{"formula": "thermal ALD of NiSi on Ni/Si-terminated NiSi(111) from NiCp2, then SiCl4, then H2", "case": "doses: 10 Pa for 2 s then 100 Pa for 10 s then 100 Pa for 10 s, with 5 s purges", "xc": "a mean-field microkinetic model on r²SCAN+rVV10//rev-vdW-DF2 (worse than guessing on published processes)", "remark": "this model missed its lab check; the model has no sink for the precursor's carbon, so any that stays limits growth; no growth of NiSi, with solid SiC favoured; that may be false, as this functional puts deposition too far uphill", "net growth per cycle (GPC) of Ni at 200 °C [atoms/nm²]": 0.00, "net growth per cycle (GPC) of Si at 200 °C [atoms/nm²]": 0.00}
{"formula": "thermal ALD of Ni2Si on Ni-terminated δ-Ni2Si(100) (axes b < a < c) from Ni(Me-amd)2, then SiH3Cl", "case": "doses: 10 Pa for 2 s then 100 Pa for 10 s, with 5 s purges, Me-amd: N,N'-dimethylacetamidinate", "xc": "a mean-field microkinetic model on r²SCAN+rVV10//rev-vdW-DF2 (worse than guessing on published processes)", "remark": "this model missed its lab check; growth from the precursor alone may be false; the precursor already loosens a ligand as it lands; the model has no sink for the precursor's carbon, so any that stays limits growth; saturation is unsure, as dense layers rebuild the surface; unlimited, CVD-like growth from an endless supply of gas, off the film's composition, with solid C favoured", "net growth per cycle (GPC) of Ni at 400 °C [atoms/nm²]": 130000, "net growth per cycle (GPC) of Si at 400 °C [atoms/nm²]": 270000}
{"formula": "thermal ALD of NiSi2 on Si-terminated NiSi2(111) from Ni(CH2CHCH2)Cp, then SiH4, then H2", "case": "doses: 10 Pa for 2 s then 100 Pa for 10 s then 100 Pa for 10 s, with 5 s purges", "xc": "a mean-field microkinetic model on optB88-vdW//rev-vdW-DF2 (worse than guessing on published processes)", "remark": "this model missed its lab check; growth from the precursor alone may be false; the model has no sink for the precursor's carbon, so any that stays limits growth; no growth of NiSi2, with solid C favoured; that may be false, as this functional puts deposition too far uphill; not yet steady", "net growth per cycle (GPC) of Ni at 200 °C [atoms/nm²]": 0.044, "net growth per cycle (GPC) of Si at 200 °C [atoms/nm²]": 0.023}